1. 4H-silicon carbide (P6$_{3}$mc, #186), aluminum-boron pair (Al$_\text{Si}$–B$_\text{Si}$), global-minimum configuration found for each charge state: HSE06 (remark: not checked against measurements) ΔE$_{f}$ (q = 0) at a hydrostatic volume change ΔV/V$_{0}$ = -1.5% -6 meV, ΔE$_{f}$ (q = 0) at a hydrostatic volume change ΔV/V$_{0}$ = +1.5% -3 meV, formation enthalpy change of the defect in charge state 0 with +2% equibiaxial strain in the (001) plane -74 meV, formation energy at -1% strain under [100] uniaxial stress relative to the unstrained crystal, charge state 0, energetically most favourable orientation -20 meV, formation energy at +1% strain under [100] uniaxial stress relative to the unstrained crystal, charge state 0, energetically most favourable orientation -4 meV